Simulation summary

## RuOI₂ (space group Immm, no. 71)
HSE12s results
density of electronic states g(E) within roughly 0.2 eV on either side of the Fermi level: 0.390 states/eV per atom
mean carrier speed at the Fermi energy: 6.068 10⁵ m/s

## EuAuGe (europium gold germanide) (space group P6̄m2, no. 187)
hybrid DFT (HSE06) results
remark: doubtful
density of electronic states g(E) within roughly 0.2 eV on either side of the Fermi level: 0.259 states/eV per atom

## Sc-Au-In compound ScAuIn₅ (space group P4/mmm, no. 123)
BEEF-vdW results
density of electronic states g(E) within roughly 0.2 eV on either side of the Fermi level: 0.536 states/eV per atom

## V-Pd compound VPd₇ (space group I4/mmm, no. 139), +1% uniaxial strain along [110]
TASK results
density of electronic states g(E) within roughly 0.2 eV on either side of the Fermi level: 0.834 states/eV per atom

## Ta-Ag-Pt compound Ta₂AgPt₅ (space group P4/mmm, no. 123)
hybrid DFT (HSE06) results
density of electronic states g(E) within roughly 0.2 eV on either side of the Fermi level: 0.235 states/eV per atom

## Pt-Au compound PtAu₂ (space group C2/m, no. 12), -2.4% uniaxial strain along [100]
hybrid DFT (HSE06) results
density of electronic states g(E) within roughly 0.2 eV on either side of the Fermi level: 0.321 states/eV per atom
applied uniaxial stress (σ > 0 for tension): -0.663 GPa

## Ti2TaSn (space group Fm-3m)
rev-vdW-DF2 results
density of electronic states g(E) within roughly 0.2 eV on either side of the Fermi level: 0.812 states/eV per atom
mean carrier speed at the Fermi energy: 3.089 10⁵ m/s

## ZnP₂ (zinc phosphide) (space group P6₃/mmc, no. 194)
DFT (r2SCAN) results
remark: doubtful
density of electronic states g(E) within roughly 0.2 eV on either side of the Fermi level: 0.342 states/eV per atom

## Hf-Nb-Al compound HfNbAl₄ (space group F4̄3m, no. 216)
hybrid DFT (HSE06) results
density of electronic states g(E) within roughly 0.2 eV on either side of the Fermi level: 0.361 states/eV per atom

## α′-CoFe
WC results
density of electronic states g(E) within roughly 0.2 eV on either side of the Fermi level: 0.791 states/eV per atom
mean carrier speed at the Fermi energy: 3.750 10⁵ m/s
spin polarization P close to the Fermi level: -60.27 %
maximum local spin moment: 2.802 μB
measured: ordered moment 2.9 μB (for Fe, ordered alloy, neutron diffraction and magnetometer)

## ordered NbW₀.₅Mo₀.₅ (space group P4/mmm, no. 123)
mBEEF results
density of electronic states g(E) within roughly 0.2 eV on either side of the Fermi level: 0.568 states/eV per atom
mean carrier speed at the Fermi energy: 7.778 10⁵ m/s

## Ga2AlAsSb2 (space group I-4m2), -2% uniaxial strain along [110]
DFT (LDA) results
density of electronic states g(E) within roughly 0.2 eV on either side of the Fermi level: 0.357 states/eV per atom
strain energy per atom: 2.934 meV atom⁻¹
applied uniaxial stress (σ > 0 for tension): -2.170 GPa

## Sc-Au-In compound Sc₂AuIn (space group P4/mmm, no. 123)
DFT (r2SCAN) results
density of electronic states g(E) within roughly 0.2 eV on either side of the Fermi level: 0.677 states/eV per atom
intraband plasma frequency ω_p (isotropic average): 4.320 eV
basal-plane Drude plasma energy ħω_p: 4.095 eV
intraband plasma frequency ω_p (E ∥ c): 4.737 eV
(ρλ)_avg over directions: 13.61 10⁻¹⁶ Ω m²
ρ_0λ within the basal plane: 15.39 10⁻¹⁶ Ω m²

## V-Ru compound VRu (space group Cmmm, no. 65)
DFT (r2SCAN) results
density of electronic states g(E) within roughly 0.2 eV on either side of the Fermi level: 1.453 states/eV per atom
mean carrier speed at the Fermi energy: 2.840 10⁵ m/s

## YNiHgSi₂ (yttrium nickel mercury silicide) (space group I4̄m2, no. 119)
hybrid DFT (HSE06) results
density of electronic states g(E) within roughly 0.2 eV on either side of the Fermi level: 0.190 states/eV per atom

## IrCo₂GeSi₂ (space group P4mm, no. 99)
DFT (r2SCAN) results
density of electronic states g(E) within roughly 0.2 eV on either side of the Fermi level: 0.630 states/eV per atom

## Zn-Pd-Pt compound Zn₈PdPt (space group P4/m, no. 83)
DFT-PBEsol results
density of electronic states g(E) within roughly 0.2 eV on either side of the Fermi level: 0.208 states/eV per atom

## CsCl-type LuZn
r2SCAN+SOC results
density of electronic states g(E) within roughly 0.2 eV on either side of the Fermi level: 0.655 states/eV per atom
mean carrier speed at the Fermi energy: 5.073 10⁵ m/s

## V-Cu compound VCu₂ (space group Immm, no. 71), on the lattice of VNi2
PBEsol+SOC results
density of electronic states g(E) within roughly 0.2 eV on either side of the Fermi level: 0.812 states/eV per atom

## Cu₂TiP₂ (copper titanium phosphide) (space group P3̄m1, no. 164)
DFT (r2SCAN) results
density of electronic states g(E) within roughly 0.2 eV on either side of the Fermi level: 0.184 states/eV per atom
Voigt–Reuss–Hill shear modulus: 70.89 GPa
Young's modulus E in the Hill approximation: 181.8 GPa
elastic tensor component C11: 242.0 GPa
elastic tensor component C12: 94.16 GPa
elastic tensor component C13: 88.96 GPa

## Zr3RhSi3Ge2 (space group P-62m), on the lattice of Zr3RhGa3Ge2
DFT-PBEsol results
density of electronic states g(E) within roughly 0.2 eV on either side of the Fermi level: 0.616 states/eV per atom

## ordered CaCuP₀.₅As₀.₅ (space group P6̄m2, no. 187), +1.6% uniaxial strain along [1-100]
WC+SOC results
density of electronic states g(E) within roughly 0.2 eV on either side of the Fermi level: 0.143 states/eV per atom

## Hf-Mn-Au-Rh compound HfMnAuRh (space group F4̄3m, no. 216)
DFT (LDA) results
density of electronic states g(E) within roughly 0.2 eV on either side of the Fermi level: 0.811 states/eV per atom
mean carrier speed at the Fermi energy: 4.682 10⁵ m/s
spin polarization P close to the Fermi level: -24.90 %
maximum local spin moment: 3.531 μB

## V6ZnAu (space group Pm-3)
DFT (r2SCAN) results
density of electronic states g(E) within roughly 0.2 eV on either side of the Fermi level: 1.112 states/eV per atom
spin polarization P close to the Fermi level: 29.12 %
maximum local spin moment: 0.439 μB